Computed values

C1 Si5 (space group Cmc2_1), neutral silicon vacancy defect (site 5 of 5), 60-atom supercell by DFT-LDA → mean density of states in a window of roughly ±0.4 eV centred on EF 0.082 states/eV per atom
CoCrP2 (space group Pmc21), neutral Co-on-P antisite (next to 2 Co, 4 Cr and 2 P), 32-atom cell by DFT (PBEsol) → mean density of states in a window of roughly ±0.4 eV centred on EF 0.791 states/eV per atom, degree of spin polarisation around EF -1.67 %, net spin magnetization integrated over the cell 6.079 μB, largest local spin magnetic moment μ_spin 0.975 μB
Co4 Si3 Zn1 (space group R3), neutral silicon vacancy defect, 32-atom supercell by HSE06 hybrid DFT → mean density of states in a window of roughly ±0.4 eV centred on EF 0.130 states/eV per atom, degree of spin polarisation around EF 11.00 %, largest local spin magnetic moment μ_spin 1.572 μB
Ca2 Ga3 Si1 Zn4 (space group P-4m2), neutral zinc vacancy defect (site 3 of 3), 30-atom supercell by r2SCAN meta-GGA → mean density of states in a window of roughly ±0.4 eV centred on EF 0.284 states/eV per atom
ordered PtS0.5Se1.5 (space group P3m1), neutral hydrogen in an interstitial position, 24-atom supercell by r2SCAN+D3(BJ) → mean density of states in a window of roughly ±0.4 eV centred on EF 0.180 states/eV per atom
D022 tantalum trialuminide by rev-vdW-DF2 → mean density of states in a window of roughly ±0.4 eV centred on EF 0.188 states/eV per atom
Pt1 Ti3 (space group Pm-3n), substitutional yttrium on the platinum site, 12.5% Y-doped by SG4 → mean density of states in a window of roughly ±0.4 eV centred on EF 1.200 states/eV per atom
In3AlN3P (space group P3m1), neutral N interstitial, 32-atom cell by DFT-LDA → mean density of states in a window of roughly ±0.4 eV centred on EF 0.137 states/eV per atom
Co1 Sc2 Si2 (space group C2/m) by HSE06 hybrid DFT → mean density of states in a window of roughly ±0.4 eV centred on EF 0.486 states/eV per atom
As2 La6 P3 Se1 (space group P-1), neutral arsenic-on-phosphorus antisite defect (site 2 of 2), 36-atom supercell by DFT (PBEsol) → mean density of states in a window of roughly ±0.4 eV centred on EF 0.231 states/eV per atom
Ag6Au2Al (space group Immm) by AM05 → mean density of states in a window of roughly ±0.4 eV centred on EF 0.285 states/eV per atom
Li1 Zr3 (space group I4/mmm), substitutional hafnium on the lithium site, 1/8 substitution by r2SCAN meta-GGA → mean density of states in a window of roughly ±0.4 eV centred on EF 1.049 states/eV per atom
Al2 Mo3 Ti3 (space group R32), neutral carbon in an interstitial position, 32-atom supercell by r2SCAN meta-GGA → mean density of states in a window of roughly ±0.4 eV centred on EF 0.931 states/eV per atom
ordered Mg0.5Zn0.5Ga3 (space group P4/mmm), substitutional tin on the gallium site (next to 8 Ga, 2 Mg and 2 Zn), 1/24 substitution by HISS → mean density of states in a window of roughly ±0.4 eV centred on EF 0.300 states/eV per atom
Sc1 Se8 Zr4 (space group R-3m), neutral selenium vacancy defect (3-fold site), 26-atom supercell by DFT (PBEsol) → mean density of states in a window of roughly ±0.4 eV centred on EF 0.522 states/eV per atom
YAgCu (space group I4mm) by DFT (PBEsol) → mean density of states in a window of roughly ±0.4 eV centred on EF 0.415 states/eV per atom